Simulation summary

[HSE06 on r²SCAN geometries] amorphous ternary oxide containing gallium and zinc in a mole ratio of 5 to 1, Ga atom (neighbours O at 1.86, 1.88, 1.89 and 1.90 Å; nearest metal Ga at 2.95 Å; 4.06 Å from the defect) at an O vacancy (charge +1; the missing O was bonded to 3 Ga; nearest metals Ga at 1.9 Å, Ga at 2.1 Å, Ga at 2.2 Å, Zn at 2.9 Å and Ga at 3.0 Å) (remark: not checked against measurements; a learned potential made the glass; it may ionize in a larger cell; this method's Ga and In couplings were 30 to 70% too small in two measured radicals; the isotropic part lacks core polarization; this form is never the stable one in HSE06): ⁶⁹Ga Fermi-contact hyperfine constant = 129 MHz, ⁶⁹Ga hyperfine tensor eigenvalue closest to zero = 126 MHz, principal ⁶⁹Ga HFCC (middle in magnitude) = 126 MHz, ⁶⁹Ga hyperfine tensor eigenvalue of greatest magnitude = 134 MHz